r2SCAN meta-GGA gives a-B$_2$O$_3$-P$_2$O$_5$-CaO (29.1 mol% CaO and 18.8 mol% P$_2$O$_5$, balance B$_2$O$_3$) (remark: a learned potential made the glass) a static relative permittivity of 6.02.
r2SCAN meta-GGA gives a-Al$_2$O$_3$-HfO$_2$-La$_2$O$_3$ (29 mol% Al$_2$O$_3$ and 15.9 mol% La$_2$O$_3$, balance HfO$_2$) (remark: a learned potential made the glass) a static relative permittivity of 17.6.
r²SCAN+rVV10 predicts that a-HfO$_2$-La$_2$O$_3$-SiO$_2$ (34.7 mol% SiO$_2$ and 19.8 mol% La$_2$O$_3$, balance HfO$_2$) (remark: a learned potential made the glass) has a volumetric mass density of 6.291 g cm⁻³, a Young modulus of 89.8 GPa, an average coordination number of the cations of 5.82, a mean bond length ⟨d⟩ of 2.170 angstrom and a formation energy of -3.54 eV per atom.
a learned potential predicts that amorphous Si64La36 oxide has a volumetric mass density of 3.840 g cm⁻³, a number density n of 67.13 atoms/nm³ and an average coordination number of the cations of 5.105.
r²SCAN with HSE06's shift gives a-SnO$_2$-Al$_2$O$_3$-ZnO-HfO$_2$ (17.4 mol% ZnO, 13 mol% HfO$_2$ and 8.7 mol% Al$_2$O$_3$, balance SnO$_2$) (remark: a learned potential made the glass) an optical constant n at 633 nm of 1.995.
r²SCAN with HSE06's shift predicts that a-SnO$_2$-GeO$_2$-ZnO-In$_2$O$_3$ (26.7 mol% GeO$_2$, 25.6 mol% ZnO and 2.6 mol% In$_2$O$_3$, balance SnO$_2$) (remark: a learned potential made the glass) has an optical constant n at 633 nm of 2.009.
r2SCAN meta-GGA gives a-Ga$_2$O$_3$-In$_2$O$_3$-ZnO-Al$_2$O$_3$ (16.5 mol% In$_2$O$_3$, 16.5 mol% ZnO and 5.5 mol% Al$_2$O$_3$, balance Ga$_2$O$_3$) (remark: a learned potential made the glass) a static relative permittivity of 11.5.
r²SCAN with HSE06's shift predicts that a-Ge$_{24}$Te$_{76}$ (remark: a learned potential made the glass) has an optical constant n at 1550 nm of 4.216.
r²SCAN+rVV10 predicts that a-Si$_{0.93}$Ba$_{0.07}$O$_x$N$_y$ (N/(N+O) = 0.77) (remark: a learned potential made the glass) has a volumetric mass density of 3.183 g cm⁻³, a Young modulus of 177 GPa, an average coordination number of the cations of 4.31, a mean bond length ⟨d⟩ of 1.899 angstrom and a formation energy of -1.48 eV per atom.
r2SCAN meta-GGA gives amorphous In77Ga23 oxide (remark: a learned potential made the glass) a static relative permittivity of 16.1.
r2SCAN meta-GGA gives a-HfO$_2$-Al$_2$O$_3$-Ta$_2$O$_5$ (21.7 mol% Al$_2$O$_3$ and 18.2 mol% Ta$_2$O$_5$, balance HfO$_2$) (remark: a learned potential made the glass) a static relative permittivity of 16.0.
r²SCAN with HSE06's shift predicts that a-Ge$_{14}$S$_{14}$Se$_{72}$ (remark: a learned potential made the glass; this method failed a lab check: Tauc gap, between like materials) has a calculated band gap energy by the Tauc method of 1.78 eV.